{"formula": "amorphous oxide of In and Zn in the atomic ratio 1:2", "case": "H atom (neighbours Zn at 1.67 Å (which has 4 O), Zn at 1.96 Å (4 O), In at 1.96 Å (6 O); nearest O at 2.34 and 2.43 Å) at interstitial H (charge -1; as H on metal; nearest metals Zn at 1.7 Å, Zn at 2.0 Å, In at 2.0 Å, In at 2.8 Å and Zn at 3.3 Å)", "xc": "r²SCAN", "remark": "such values missed their lab check, which had only other elements; a learned potential made the glass; it may ionize in a larger cell; usually not the lowest form at this charge", "quadrupole coupling C_Q of ²H [MHz]": 0.045, "field-gradient asymmetry η": 0.78}
{"formula": "amorphous In-Ga-Zn oxide (In:Ga:Zn = 1:4:1)", "case": "H atom (neighbours In at 1.90 Å (which has 4 O), In at 2.10 Å (5 O); nearest O at 2.48 and 2.63 Å) at interstitial H (charge -1; as H on metal; nearest metals In at 1.9 Å, In at 2.1 Å, Ga at 2.8 Å, In at 3.0 Å and Ga at 3.0 Å)", "xc": "LAK on r2SCAN geometries", "remark": "such values missed their lab check, which had only other elements; a learned potential made the glass; usually not the lowest form at this charge", "quadrupole coupling C_Q of ²H [MHz]": 0.032, "field-gradient asymmetry η": 0.86}
{"formula": "amorphous oxide of In and Zn in the atomic ratio 1:3", "case": "H atom (of a hydroxyl; nearest O at 0.969 and 2.70 Å; its O has Zn at 1.97 Å (which has 4 O), Zn at 2.07 Å (4 O), In at 2.27 Å (5 O)) at interstitial H (charge +1; as a hydroxyl; nearest metals Zn at 2.4 Å, Zn at 2.5 Å, Zn at 2.7 Å, In at 2.8 Å and Zn at 3.0 Å)", "xc": "r²SCAN", "remark": "such values missed their lab check, which had only other elements; a learned potential made the glass", "quadrupole coupling C_Q of ²H [MHz]": 0.296, "field-gradient asymmetry η": 0.03}
{"formula": "amorphous In-Ga-Zn oxide (In:Ga:Zn = 3:2:1)", "case": "H atom (of a hydroxyl; nearest O at 0.972 and 2.31 Å; its O has Ga at 1.91 Å (which has 4 O), In at 2.34 Å (6 O)) at an O vacancy holding two H (charge +2; as one H on metal and a hydroxyl; the missing O was bonded to 2 In and 1 Ga; nearest metals In at 2.0 Å, In at 2.1 Å, Ga at 2.8 Å, Ga at 3.0 Å and Ga at 3.4 Å)", "xc": "r²SCAN", "remark": "such values missed their lab check, which had only other elements; a learned potential made the glass", "quadrupole coupling C_Q of ²H [MHz]": 0.283, "field-gradient asymmetry η": 0.06}
{"formula": "amorphous Ga-Zn oxide (Ga:Zn = 1:1)", "case": "H atom (neighbours Ga at 1.77 Å (which has 4 O), Ga at 1.77 Å (3 O); nearest O at 2.50 and 2.52 Å) at an O vacancy holding two H (charge +2; as one H on metal and a hydroxyl; the missing O was bonded to 2 Ga and 1 Zn; nearest metals Ga at 1.7 Å, Ga at 1.9 Å, Zn at 2.3 Å, Zn at 2.7 Å and Ga at 3.4 Å)", "xc": "HSE06 on r2SCAN geometries", "remark": "such values missed their lab check, which had only other elements; a learned potential made the glass", "quadrupole coupling C_Q of ²H [MHz]": 0.075, "field-gradient asymmetry η": 0.10}